Calculated properties

formula & symmetry & system & functional & remark & result \\
\hline
AlBN$_2$ & P3m1, #156 & substitutional germanium impurity at the aluminum site (Ge$_{\mathrm{Al}}$), 1 in 9 & PET-OMat-S (machine-learned potential) & - & substitution energy 3.1 eV \\
RbCsSBr$_3$I$_3$ & R3m, #160 & - & PW91 & doubtful: it includes the strain energy of another functional's geometry & energy of formation -0.8 eV/atom \\
RuZrN$_2$(11$\bar{2}$0) & R$\bar{3}$m, #166 & 8.2 Å film & PBEsol & - & surface energy 3.1 J/m2 \\
Al$_2$GaN$_3$ & Cm, #8 & neutral nitrogen monovacancy (V$_{\mathrm{N}}$) (site 1 of 6), 36-atom cell, from the pure elements & r2SCAN & - & defect formation energy 4.7 eV \\
ordered ZrTe$_{0.25}$S$_{0.75}$Se & - & nanosheet & PBE & - & calculated band gap 0.4 eV \\
niobium phosphide(110) & I4$_1$md, #109 & 3.5 Å film & PBEsol & - & surface energy 2.4 J/m2 \\
GaAlSc$_4$N$_6$(010) & C2/m, #12 & 9.2 Å film & r2SCAN & - & mean distance to the nearest neighbour 2.053 Å; distance between the film's outermost nuclei 7.425 Å; shortest distance between two atoms 1.970 Å \\
rock-salt magnesium selenide & Fm$\bar{3}$m, #225 & substitutional antimony impurity at the selenium site (Sb$_{\mathrm{Se}}$), 1 in 16 & PET-MAD-S 1.6 (machine-learned potential) & - & substitution energy 3.6 eV \\